DFT results

r2SCAN run on Cr2InCl6 (space group P-31m), (11-20) surface, 9.3 Å film finished: surface energy per unit area = 0.1 J/m^2
MACE-MPA-0 (machine-learned potential) run on tantalum dihydride (111) surface (space group Fm3̄m, no. 225), 15.6 Å thick film finished: surface energy per unit area = 1.0 J/m^2